DFT results

With HSE06+D3(BJ)//r²SCAN+rVV10, we obtain for an isolated Ag atom on F–Si(111) with one F bonded to every outermost Si atom (remark: the same calculation in r2SCAN+rVV10 missed its lab check on metal adatoms; an idealized termination) an E_ad, free-atom reference (negative for exothermic adsorption) of -0.524 eV.